{"formula": "Cd2Hg2STe3", "sg": "#156", "xc": "SevenNet-0 (machine-learned potential)", "lowest optical phonon at the zone centre (negative if imaginary) [cm⁻¹]": 15.41}
{"formula": "Pb5MgSe3S3", "sg": "P4/mmm", "xc": "PET-MAD-S 1.6 (machine-learned potential)", "lowest optical phonon at the zone centre (negative if imaginary) [cm⁻¹]": -56.55}
{"formula": "Mg2ZrRu4Ge", "sg": "#123", "xc": "PBEsol", "lowest optical phonon at the zone centre (negative if imaginary) [cm⁻¹]": 97.11}
{"formula": "aluminum", "sg": "#206", "xc": "PBEsol", "lowest optical phonon at the zone centre (negative if imaginary) [cm⁻¹]": -133.5}
{"formula": "Al2CS", "sg": "#122", "xc": "PBEsol+D3", "lowest optical phonon at the zone centre (negative if imaginary) [cm⁻¹]": 183.2}
{"formula": "Fe2CoPd", "sg": "Cmmm", "xc": "PET-OMat-S (machine-learned potential)", "lowest optical phonon at the zone centre (negative if imaginary) [cm⁻¹]": 89.34}
{"formula": "HfTiTl4Al6", "sg": "I-42m", "xc": "PBEsol", "lowest optical phonon at the zone centre (negative if imaginary) [cm⁻¹]": 44.20}
{"formula": "InScCl6", "sg": "#5", "xc": "rev-vdW-DF2", "lowest optical phonon at the zone centre (negative if imaginary) [cm⁻¹]": 73.05}